Calculated properties

formula; symmetry; system; theory; surface formation energy [J m⁻²]
rubidium lithium vanadium chloride Rb2LiVCl6; C2/m; (100)-oriented surface, outermost layer Rb, subsurface Cl; r2SCAN+U; 0.16
lanthanum sulfide LaS2; Pnma; (201)-oriented surface, outermost layer S, subsurface S and 2 S; DFT-r2SCAN; 0.59
Cu2(PO4)F; C2/c; (10-1) surface, ending in O over CuO; DFT-r2SCAN; 0.58
yttrium ruthenium oxide YRuO4; P21/c; (10-1)-oriented surface, outermost layer 2 O, subsurface O; DFT-r2SCAN; 1.48